Computed values

crystal & case & method & remark & binding energy (positive if bound) relative to a free H atom and a free F atom (charge +2 before and after) [eV] & binding energy (positive if bound) relative to a free H atom and a free F atom (Fermi level at the VBM of amorphous InGaZnO4) [eV] & binding energy (positive if bound) relative to a free H atom and a free F atom (Fermi level at mid-gap of amorphous InGaZnO4) [eV] & binding energy (positive if bound) relative to a free H atom and a free F atom (Fermi level at the CBM of amorphous InGaZnO4) [eV] \\
\hline
O vacancy plus added H and F near the interface between amorphous Al$_2$O$_3$ and the amorphous InGaZnO$_4$ beneath it & within non-crystalline InGaZnO$_4$, 0.7 Å from interface no. 2 & HSE & one site in one model; a lower structure may be missing; an unsure charge correction; not checked against measurements & 8.86 & 8.86 & 8.86 & 8.86 \\